DFT results

We ran r2SCAN on ordered In<sub>0.8</sub>Al<sub>0.2</sub>P<sub>0.6</sub>Sb<sub>0.4</sub> [No. 119] and found that its lattice constant a is 4.307 Å and its lattice constant c is 30.41 Å. When Ru<sub>2</sub>CoAl<sub>2</sub> (001) [No. 139] (21.1 Å film) is calculated with LDA, the work function is 3.40 eV.